{"compound": "orthorhombic PbFeO4B", "space_group": "Pnma", "system": "at a temperature of 300 K", "method": "r2SCAN+U", "phonon thermal conductivity in the a direction inside one 100 nm grain [W/mK]": 1.6, "b-axis lattice thermal conductivity of a single 100 nm grain [W/mK]": 3.0, "c-axis κ_ph within one 100 nm crystallite [W/mK]": 2.0}
{"compound": "cubic ScBa2SbO6", "space_group": "Fm-3m", "method": "r2SCAN meta-GGA", "slope of ω(P) for the highest-energy phonon [cm-1/GPa]": 7.4, "γ_i of the highest-frequency mode": 1.52, "γ_min for phonon modes with ω ≥ 50 cm-1": 0.7, "K [GPa]": 154}
{"compound": "monoclinic AlLiSi2O6", "space_group": "C2/c", "system": "at a temperature of 300 K", "method": "r2SCAN meta-GGA", "lattice contribution to the thermal conductivity parallel to a [W/mK]": 3.8, "κ_lat (b axis) [W/mK]": 3.9, "lattice thermal conductivity along the c axis [W/mK]": 6.4, "experimental value": "thermal conductivity = 5.65 W/(m K) (spodumene, 298 K, natural)"}
{"compound": "tetragonal AgSrF4", "space_group": "I4/mcm", "method": "r2SCAN meta-GGA", "lattice vibrational free energy at 50 K [meV atom⁻¹]": 40, "lattice vibrational free energy at 100 K [meV atom⁻¹]": 37, "lattice vibrational free energy at 200 K [meV atom⁻¹]": 21, "lattice vibrational free energy at 298 K [meV atom⁻¹]": -4, "lattice vibrational free energy at 600 K [meV atom⁻¹]": -124, "lattice vibrational free energy at 1000 K [meV atom⁻¹]": -341}
{"compound": "RuBr3", "space_group": "P63/mcm", "method": "r2SCAN+rVV10", "one-dimensional rms displacement of Ru atoms at 0 K [angstrom]": 0.039, "one-dimensional rms displacement of Br atoms at 0 K [angstrom]": 0.048}
{"compound": "NdPt3B", "space_group": "P4mm", "system": "holes", "method": "r2SCAN + SOC", "remark": "The undoped crystal's own electrons and holes change the coefficient by 10 μV/K or more up to 10²¹ per cm³ at 300 K, up to 10²¹ at 600 K and up to 10²¹ at 900 K, and the second set's often at heavier doping and lower temperature too. Those values, of which some even have their sign reversed, hang on the overlap, and on giving electrons and holes the same relaxation time. r2SCAN can close a real gap. In the DFT code and without spin-orbit coupling, HSE06 gives these bands no gap", "thermopower at 300 K for a doping level of 1e+18 cm⁻³ [μV K⁻¹]": -2, "thermopower at 300 K for a doping level of 1e+19 cm⁻³ [μV K⁻¹]": -2, "thermopower at 300 K for a doping level of 1e+20 cm⁻³ [μV K⁻¹]": -2, "thermopower at 300 K for a doping level of 1e+21 cm⁻³ [μV K⁻¹]": 0}
{"compound": "Sr2BiInO6", "space_group": "P21/c", "method": "r2SCAN meta-GGA", "Sr-projected mean phonon frequency [cm⁻¹]": 133, "Bi-projected mean phonon frequency [cm⁻¹]": 164, "In-projected mean phonon frequency [cm⁻¹]": 177, "O-projected mean phonon frequency [cm⁻¹]": 369}
{"compound": "triclinic ordered CuIn0.75Al0.25Se2", "space_group": "P1", "method": "r2SCAN + SOC", "remark": "The undoped crystal's own electrons and holes change the coefficient by 10 μV/K or more up to 10¹⁹ per cm³ at 600 K and up to 10²⁰ at 900 K, and the second set's often at heavier doping and lower temperature too. Those values, of which some even have their sign reversed, hang on the gap, and on giving electrons and holes the same relaxation time. r2SCAN usually makes a gap too narrow. HSE06 gives these bands a gap of 1.01 eV", "Seebeck coefficient S of the undoped material at 300 K [μV K⁻¹]": -419, "Seebeck coefficient S of the undoped material at 600 K [μV K⁻¹]": -203, "Seebeck coefficient S of the undoped material at 900 K [μV K⁻¹]": -143}
{"compound": "rhombohedral InFe2BiO6", "space_group": "R3", "system": "at a temperature of 300 K", "method": "r2SCAN+U", "100 × F_cubic/F_harmonic at classical thermal displacements": 16, "four-phonon percentage of the total scattering rate of heat-carrying phonons": 6, "wave-like tunneling share of κ_L in percent": 11}
{"compound": "monoclinic Ni2V2O7 (nickel pyrovanadate)", "space_group": "C2/m", "method": "r2SCAN+U", "E_hull [meV atom⁻¹]": 51, "volumetric mass density [g/cc]": 4.24}
{"compound": "cristobalite-like boron phosphate", "system": "holes in the valence band", "method": "r2SCAN + SOC", "thermopower at 300 K for a doping level of 1e+18 cm⁻³ [μV K⁻¹]": 829, "thermopower at 300 K for a doping level of 1e+19 cm⁻³ [μV K⁻¹]": 630, "thermopower at 300 K for a doping level of 1e+20 cm⁻³ [μV K⁻¹]": 433, "thermopower at 300 K for a doping level of 1e+21 cm⁻³ [μV K⁻¹]": 240}
{"compound": "monoclinic SnAl2BaS6", "space_group": "C2/c", "system": "at a temperature of 300 K", "method": "r2SCAN+rVV10", "cutoff frequency for 50% of the phonon heat transport in 100 nm grains [cm⁻¹]": 48, "cutoff frequency for 90% of the phonon heat transport in 100 nm grains [cm⁻¹]": 186}